Calculated properties

clean (001)-oriented monoclinic HfO₂ surface, C atom (bonded to 2 H, C and Ga; one of 2 alike) of intact adsorbed GaEt3, adsorbate coverage of 0.95 per nm²; r2SCAN ΔSCF on r2SCAN+rVV10 geometries (remark: not checked against measurements; the surface is metastable, as it has a lower form); core-level C 1s binding-energy shift (relative to C bonded to 2 H, C and Ga in gaseous GaEt3) -0.59 eV; initial-state part of the C 1s shift (relative to C bonded to 2 H, C and Ga in gaseous GaEt3) 0.49 eV; final-state (screening) part of the C 1s shift (relative to C bonded to 2 H, C and Ga in gaseous GaEt3) -1.08 eV
low-cristobalite SiO₂ (101) facet terminated by single silanols at 4.9/nm², C atom (in C7H9O2Si; bonded to H and 2 C; one of 5 alike) of the adsorbed product of the step O-SiPh(OMe)2* + H2O → O-SiPh(OH)(OMe)* + MeOH (earlier: SiPh(OMe)3 binds at O-H and loses OMe as MeOH), adsorbate coverage of 0.61 per nm²; HSE06 ΔSCF on r2SCAN+rVV10 geometries (remark: not checked against measurements; the product may have lower forms); core-level C 1s binding-energy shift (relative to C bonded to H and 2 C in gaseous SiPh(OMe)3, a mean over 2 such atoms) 0.11 eV